Calculated properties

We ran r²SCAN+rVV10 on the monolayer ZrS₃/RuAl (110) interface (remark: the sheet didn't stay whole) and found that its rigid work of separation is 2.975 J m-2, its interface distance d is 1.993 Å, its work function Φ of the contact is 4.837 eV and its vacuum-level shift ΔE_vac upon sheet adsorption is 0.228 eV.

We ran DFT (r2SCAN) on largely disordered Hf3Ru on amorphous HfO2 with 4.5 O/nm² between them (remark: a learned potential made the glass; this method failed its lab check) and found that its Φm,eff is 3.446 eV.